At the rev-vdW-DF2//r2SCAN+rVV10 level, the removal of one surface atom as HfF4(g) on fluorinated monoclinic HfO2(001), with 7.6 bridging F per nm², after replacing 2.8 O per nm² by 2 F each (A = 1.05 nm² per surface cell) (remark: not checked against measurements; a rebuilt layer, which a real surface needn't reach; an upper bound; the starting surface has a lower form) shows a removal energy at the easiest site found, with any ligands taken from the surface of 4.08 eV.
According to HSE06 (partly with r2SCAN force constants) + T-matrix and Boltzmann transport, Cr on Ge's site in zinc-blende GeSi [F-43m] (ordered model, charge -1, 3 unpaired electrons, no free-carrier scattering, 1e20 defects/cm³) (remark: the same calculation in r2SCAN missed its lab check on dopants that give free carriers; leaves out scattering by the defect's spin or reorientation; rough, as its electronic state depends on the k-points; the real, disordered material conducts heat much less well; rough, as an atom is too loosely held to be harmonic) has a kL (T = 200 K) of 26.6 W/(m K), a kL (T = 400 K) of 21.8 W/(m K) and a kL (T = 600 K) of 18.5 W/(m K).
According to r2SCAN+rVV10, a loss peak (mostly the O-H stretch of weakly hydrogen-bonded OH bonded to Si; the lower in wavenumber of 2 such) in the infrared difference spectrum (after less before, reacting groups only, field normal to the surface, 20 cm-1 line width) of the step O-H* + Si(nPr)(OMe)3 → O-Si(OMe)3* + C3H8 on SiO2(101) (α-cristobalite, 4.9 single silanols/nm²) (A_cell = 1.6 nm²) (remark: such values missed their lab check in r2SCAN+rVV10; the product may have lower forms) has a ν̃_harm of 3696 cm^-1.
According to r2SCAN, an O atom (bonded to 1 Ga and 3 Zn; 2.86 Å from the defect) at an O vacancy holding one H (charge +1; as H on metal; the missing O was bonded to 1 Ga and 2 Zn; nearest metals Zn at 2.0 Å, Ga at 2.1 Å, Zn at 2.3 Å, Ga at 2.9 Å and Ga at 3.2 Å) in amorphous Ga-Zn oxide (Ga:Zn = 1:1) (remark: not checked against measurements; a learned potential made the glass; without the cell's charged background, about 0.2 eV higher per unit of positive charge; with the core hole its sign may differ) has an O 1s XPS binding energy shift (initial-state approximation) referenced to the mean of all O sites in the defect-free film of 0.73 eV and an initial-state contribution to the O 1s binding energy shift, referenced to the same atom with no defect present of 0.39 eV.
According to HSE06, migration of the Ge interstitial in AlAs (path: the lowest for long-range travel, charge +2) (remark: not checked against measurements) has a lowest principal component of the activation elastic dipole tensor, transition state minus the orientation average of the ground state (positive if the crystal expands) of -3.4 eV, a middle eigenvalue of ΔP = P_saddle − ⟨P_ground state⟩, with ⟨ ⟩ the average over orientations (positive for lattice expansion) of 7.1 eV and a highest principal value of the activation elastic dipole tensor (saddle point minus orientation-averaged ground state, positive for expansion) of 7.1 eV.
At the PW6B95-D3(BJ)//ωB97X-D3(BJ) level, the gas-phase ligand exchange InF3 + SiH2I2 → InF2I + SiH2FI (remark: not checked against measurements) shows a molar reaction enthalpy ΔrH at T = 298 K of -150.8 kJ mol⁻¹.
At the rev-vdW-DF2 level, the reaction Ru(C6H6)(chd)* → Ru(cyclo[CCHCHCHCHCH])(chd)* + H* on Al-terminated RuAl(100) precovered with 14.9 Al per nm² (1.61 nm² cell, chd: 1,3-cyclohexadiene) (remark: this method missed its lab check on clean surfaces' barriers; the layer is metastable) shows a forward activation barrier from the adsorbed reactant of 1.05 eV and a saddle-point energy with respect to the gaseous reactant of 0.22 eV.
According to HSE06 on r2SCAN geometries, an In atom (bonded to 5 O; 3.33 Å from the defect) at an O vacancy (charge +2; the missing O was bonded to 3 In; nearest metals In at 2.3 Å, In at 2.6 Å, Ga at 2.9 Å, In at 3.3 Å and Ga at 3.4 Å) in amorphous In-Ga oxide (In:Ga = 2:1) (remark: such values missed their lab check, which had only other elements; a learned potential made the glass) has a ¹¹⁵In nuclear quadrupole coupling constant (C_Q) of 259 MHz.
According to harmonic transition-state theory on RPBE//rev-vdW-DF2, the elementary step Al(CH3)2Cl(ads) + ZrI4(ads) → Al(CH3)2ClI(ads) + ZrI3(ads) on Al-terminated D0_23 ZrAl3(110) (remark: only an estimate, as no saddle converged) has a common logarithm of the rate constant of the forward reaction in s⁻¹ per site, at 200 °C and unit coverages of 3.0, a common logarithm of the rate constant of the forward reaction in s⁻¹ per site, at 300 °C and unit coverages of 4.9, a common logarithm of the rate constant of the forward reaction in s⁻¹ per site, at 400 °C and unit coverages of 6.2 and a log10 of the reverse reaction rate per site in s⁻¹ at unit coverages and 300 °C of 5.5.
According to r2SCAN on HSE06 geometries, Co on Sn's site in rutile SnO2 [P42/mnm] (charge +1, spin 1, about C2v symmetry, nucleus: O with 1 Co at 1.91 Å and 2 Sn at 2.09 to 2.11 Å, 1.91 Å from the atom with the most spin, mean of 4 alike) (remark: the ground state is unsure; in a test radical the isotropic part was over 25% off the all-electron value) has an isotropic hyperfine interaction with the oxygen-17 nucleus of -5.02 MHz and a ¹⁷O anisotropic hfi parameter (A∥ − a)/2 of -8.80 MHz.
According to r2SCAN, a Tc_Al center in α-Al2O3 [#167] (M_tot = 2 μ_B at q = +2, M_tot = 3 μ_B at q = +1) (remark: such values missed their lab check) has an E_rel (q = +2, from the q = +1 geometry) of 0.92 eV, a S (q = +2, from the q = +1 geometry) of 11, a ħω_eff, charge state q = +2, along the +2/+1 configuration coordinate of 70 meV, an E_rel (q = +1, from the q = +2 geometry) of 1.05 eV, a S (q = +1, from the q = +2 geometry) of 12 and a ħω_eff, charge state q = +1, along the +2/+1 configuration coordinate of 75 meV.
At the ωB97M-V/C-PCM//B3LYP-D4 level, the aqueous cleavage of the Si-N bond of Si(NHSiH3)2F-NHSiH3 (a cluster model of silicon nitride) by water (helped by H3PO4) (3 further explicit waters, etchant at 1 mol/L, associative path) (remark: this method missed its lab check) shows a ΔG of the seventh saddle point relative to separated reactants, breaking of the Si-N bond, 25 °C of 48.4 kJ mol⁻¹.